r²SCAN+rVV10 predicts that C6H10N4O4 in P-1, no. 2 has an elastic constant (C45) of 0.6 GPa, an elastic constant (C46) of -1.5 GPa and an elastic constant (C56) of 0.5 GPa.

DFT-r2SCAN gives TaPd2Pt8 in C2/m, no. 12 an elastic constant (C44) of 111 GPa, an elastic constant (C55) of 66.5 GPa, an elastic constant (C66) of 105 GPa, an elastic constant (C15) of -17.6 GPa, an elastic constant (C25) of 5.0 GPa and an elastic constant (C35) of 11.3 GPa.

DFT-r2SCAN gives Cu2AuZn2 in C2/m, no. 12 an elastic constant (C11) of 195 GPa, an elastic constant (C12) of 133 GPa, an elastic constant (C13) of 103 GPa, an elastic constant (C22) of 163 GPa, an elastic constant (C23) of 128 GPa and an elastic constant (C33) of 169 GPa.

r²SCAN+U predicts that Bi2V3(PO4)6 in P1, no. 1 has an elastic constant (C45) of -1.0 GPa, an elastic constant (C46) of 1.4 GPa and an elastic constant (C56) of 4.7 GPa.